DFT results

compound, space group, system, theory, remark, result
CaMnBi2, P4/nmm, "-3% biaxial strain in the (110) plane, other dimensions held", PET-OMat-S (machine-learned potential), -, "energy difference ΔE with respect to the unstrained lattice 15.17 meV atom⁻¹; average in-plane normal stress (+ tensile, − compressive) -3.122 GPa"
ordered In0.5Ga0.5S, P-6m2, -, PBE+D3(BJ), without LO-TO splitting, highest-frequency Γ mode without LO–TO splitting 343 cm^-1
AlB2P3, Cmcm, at 6 GPa, rev-vdW-DF2, -, unit cell dimension a 3.345 angstrom; lattice constant b 18.22 angstrom; unit-cell edge length c 5.922 angstrom; mass density 2.604 g/cc; mean nearest-neighbour distance 1.902 angstrom; shortest B–X distance (X in the first shell) 1.827 angstrom
GaIn3SSe3, P3m1, -, SevenNet-0+D3(BJ) (machine-learned potential), -, C44 8.21 GPa